β-Si3N4(0001) with 6.0 NH2 and 6.0 NH per nm², N atom (in C4H15HfN4; bonded to H, N and Hf; accepting an H bond from N) of the adsorbed product of the step N-Hf(NMe2)3* + N2H4 → N-Hf(NMe2)2(NHNH2)* + HNMe2 (earlier: Hf(NMe2)4 binds at N-H and loses NMe2 as HNMe2), coverage 0.67 per nm² | HSE06 ΔSCF on r2SCAN+rVV10 geometries (remark: its lab check passed, but had no case like this; the product may have lower forms) | core-level N 1s binding energy (from the vacuum level of the adsorbate-free surface, calibrated to one measured line): 402.03 eV | core-level N 1s binding-energy shift (relative to the substrate's own line): 1.60 eV
α-cristobalite SiO2(101) surface with 4.9 single silanol groups per nm², N atom (in C6H19HfN4; bonded to 2 C and Hf; one of 2 alike) of the adsorbed product of the step O-Hf(NEtMe)3* + N2H4 → O-Hf(NEtMe)2(NHNH2)* + HNEtMe (earlier: Hf(NEtMe)4 binds at O-H and loses NEtMe as HNEtMe), coverage 0.61 per nm² | PBEsol ΔSCF on r2SCAN+rVV10 geometries (remark: its lab check passed, but had no case like this; the product may have lower forms) | core-level N 1s binding energy (from the vacuum level of the adsorbate-free surface, calibrated to one measured line): 403.18 eV